| Crystal | Symmetry | System | Functional | Result |
|---|---|---|---|---|
| SnGe2 | Imma | (001) surface, 9.0 Å film, hydrogen-capped | r2SCAN+rVV10 | computed bandgap 0.5 eV |
| NbLaO₄(110) | Cmc2₁, no. 36 | d_slab = 7.6 Å | DFT (LDA) | EA 2.6 eV |
| In₈Te₂Se₃S₃ | Pm, no. 6 | point defect Hᵢ×, supercell of 32 atoms | r2SCAN+D3(BJ) | greatest distance moved by any host atom 0.371 Å |
| Y6AsSb5 | C2/m | neutral Y-on-Sb antisite (site 2 of 3), 36-atom cell | r2SCAN+SOC | average DOS within approximately ±0.4 eV of the Fermi level 0.319 states/eV per atom |